RPBE//rev-vdW-DF2 gives the reaction CH2NH* → CH2N* + H* on Ru(10-11) (remark: not checked against measurements) a reaction energy (each species adsorbed separately) of -0.32 eV.

r2SCAN+rVV10 gives the reaction aniline → C6H6N* + H* (by C-H scission, on the surface's metal atoms) on (2×1) oxygen-covered Mo(110) surface (½ ML in threefold sites) (simulation cell cross-section 1.12 nm²) (remark: not checked against measurements) a reaction energy (from the separated reactants to the adsorbed products, with the surface annealed) of -1.18 eV.